DFT results

- clean copper (111) surface, ordered monolayer of the alcohol C4H10O (R-OH → RO* + ½ H2, R = butyl), 5.21 molecules per nm², 2 per cell: rev-vdW-DF2 number of gauche dihedrals in the tail chains 0 per cell, average number of molecule–surface bonds 3 per molecule, mean molecule–substrate oxygen–copper bond distance 2.06 angstrom
- bare Ir(111), ordered monolayer of the phosphonic acid C8H19O3P (R-PO(OH)2 → RPO3H* + ½ H2, R = octyl), 4.49 molecules per nm², 2 per cell: rev-vdW-DF2 number of gauche dihedrals in the tail chains 0 per cell, average number of molecule–surface bonds 2 per molecule, mean molecule–substrate oxygen–iridium bond distance 2.16 angstrom
- (0001) face of α-quartz (SiO₂) carrying 9.7 geminal silanol groups per square nanometre, ordered monolayer of the silanetriol C6H7F9O3Si (O-H* + R-Si(OH)3 → O-Si(OH)2R* + H2O, R = 1H,1H,2H,2H-perfluorohexyl), 3.25 molecules per nm², 2 per cell: rev-vdW-DF2 (remark: the silanes aren't cross-linked) number of gauche dihedrals in the tail chains 0 per cell, average number of molecule–surface bonds 1 per molecule, mean molecule–substrate silicon–oxygen bond distance 1.66 angstrom
- bare Co(0001), ordered monolayer of the sulfonic acid C8H18O3S (R-SO3H → RSO3* + ½ H2, R = octyl), 4.76 molecules per nm², 1 per cell: rev-vdW-DF2 number of gauche dihedrals in the tail chains 0 per cell, average number of molecule–surface bonds 2 per molecule, mean molecule–substrate oxygen–cobalt bond distance 2.00 angstrom
- bare monoclinic HfO₂(001) substrate, ordered monolayer of the thiol C12H26S (R-SH → RS* + H*, R = dodecyl, H* on a surface anion), 3.79 molecules per nm², 1 per cell: rev-vdW-DF2 number of gauche dihedrals in the tail chains 0 per cell, average number of molecule–surface bonds 2 per molecule, mean molecule–substrate sulfur–hafnium bond distance 2.79 angstrom
- adsorbate-free α-Al₂O₃(0001), ordered monolayer of the amine C12H27N (R-NH2 → RNH2*, R = dodecyl), 2.56 molecules per nm², 1 per cell: rev-vdW-DF2 number of gauche dihedrals in the tail chains 0 per cell, average number of molecule–surface bonds 1 per molecule, distance from the adsorbed molecule's N to the surface Al it is bonded to 1.97 angstrom
- Si(111):H (1 H per topmost Si), ordered monolayer of the alkyne C10H18 (Si-H* + R-C≡CH → Si-CH=CHR*, R = octyl), 3.91 molecules per nm², 2 per cell: rev-vdW-DF2 number of gauche dihedrals in the tail chains 0 per cell, average number of molecule–surface bonds 1 per molecule, mean molecule–substrate carbon–silicon bond distance 1.87 angstrom
- bare Ag(111), ordered monolayer of the thiol C12H26S (R-SH → RS* + ½ H2, R = dodecyl), 5.56 molecules per nm², 2 per cell: rev-vdW-DF2 (remark: without the metal adatoms that real thiolates bind) number of gauche dihedrals in the tail chains 0 per cell, average number of molecule–surface bonds 2.5 per molecule, mean molecule–substrate sulfur–silver bond distance 2.55 angstrom
- bare monoclinic WO3(001), ordered monolayer of the phosphonic acid C10H6F17O3P (R-PO(OH)2 → RPO3H* + H*, R = 1H,1H,2H,2H-perfluorodecyl, H* on a surface anion), 3.69 molecules per nm², 2 per cell: rev-vdW-DF2 (remark: protons moved, so the layer isn't quite the equation's product) number of gauche dihedrals in the tail chains 0 per cell, average number of molecule–surface bonds 1 per molecule, mean molecule–substrate oxygen–tungsten bond distance 2.17 angstrom
- clean TiN(100) surface, ordered monolayer of the carboxylic acid C13H26O2 (R-COOH → RCOO* + ½ H2, R = dodecyl), 4.48 molecules per nm², 2 per cell: rev-vdW-DF2 number of gauche dihedrals in the tail chains 0 per cell, average number of molecule–surface bonds 2 per molecule, mean molecule–substrate oxygen–titanium bond distance 2.07 angstrom
- clean tantalum (110) surface, ordered monolayer of the thiol C8H18S (R-SH → RS* + ½ H2, R = octyl), 3.72 molecules per nm², 2 per cell: rev-vdW-DF2 number of gauche dihedrals in the tail chains 0 per cell, average number of molecule–surface bonds 4 per molecule, mean molecule–substrate sulfur–tantalum bond distance 2.59 angstrom
- clean anatase TiO₂(101) surface, ordered monolayer of the thiol C11H24S (R-SH → RS* + H*, R = undecyl, H* on a surface anion), 2.58 molecules per nm², 1 per cell: rev-vdW-DF2 (remark: protons moved, so the layer isn't quite the equation's product) number of gauche dihedrals in the tail chains 0 per cell, average number of molecule–surface bonds 1 per molecule, distance from the adsorbed molecule's S to the surface Ti it is bonded to 2.74 angstrom
- bare wurtzite ZnO(10-10), ordered monolayer of the thiol C12H26S (R-SH → RS* + H*, R = dodecyl, H* on a surface anion), 4.47 molecules per nm², 3 per cell: rev-vdW-DF2 number of gauche dihedrals in the tail chains 0 per cell, average number of molecule–surface bonds 1.33 per molecule, mean molecule–substrate sulfur–zinc bond distance 2.33 angstrom
- clean ruthenium (0001) surface, ordered monolayer of the carboxylic acid C13H26O2 (R-COOH → RCOO* + ½ H2, R = dodecyl), 4.54 molecules per nm², 2 per cell: rev-vdW-DF2 number of gauche dihedrals in the tail chains 0 per cell, average number of molecule–surface bonds 2 per molecule, mean molecule–substrate oxygen–ruthenium bond distance 2.10 angstrom
- clean tungsten (110) surface, ordered monolayer of the alcohol C18H38O (R-OH → RO* + ½ H2, R = octadecyl), 3.54 molecules per nm², 1 per cell: rev-vdW-DF2 number of gauche dihedrals in the tail chains 0 per cell, average number of molecule–surface bonds 3 per molecule, mean molecule–substrate oxygen–tungsten bond distance 2.20 angstrom
- bare monoclinic ZrO₂(1̄11) substrate, ordered monolayer of the carboxylic acid C5H10O2 (R-COOH → RCOO* + H*, R = butyl, H* on a surface anion), 4.51 molecules per nm², 2 per cell: rev-vdW-DF2 number of gauche dihedrals in the tail chains 0 per cell, average number of molecule–surface bonds 1.5 per molecule, mean molecule–substrate oxygen–zirconium bond distance 2.20 angstrom
- bare rutile SnO2(110), ordered monolayer of the thiol C18H38S (R-SH → RS* + H*, R = octadecyl, H* on a surface anion), 3.11 molecules per nm², 2 per cell: rev-vdW-DF2 (remark: sensitive to the slab's thickness) number of gauche dihedrals in the tail chains 0 per cell, average number of molecule–surface bonds 1 per molecule, mean molecule–substrate sulfur–tin bond distance 2.50 angstrom
- clean molybdenum (110) surface, ordered monolayer of the amine C4H11N (R-NH2 → RNH2*, R = butyl), 4.09 molecules per nm², 2 per cell: rev-vdW-DF2 number of gauche dihedrals in the tail chains 0 per cell, average number of molecule–surface bonds 1 per molecule, mean molecule–substrate nitrogen–molybdenum bond distance 2.33 angstrom
- clean gold (111) surface, ordered monolayer of the thiol C11H24S (R-SH → RS* + ½ H2, R = undecyl), 3.92 molecules per nm², 2 per cell: rev-vdW-DF2 (remark: without the metal adatoms that real thiolates bind; without the herringbone reconstruction) number of gauche dihedrals in the tail chains 0 per cell, average number of molecule–surface bonds 2 per molecule, mean molecule–substrate sulfur–gold bond distance 2.47 angstrom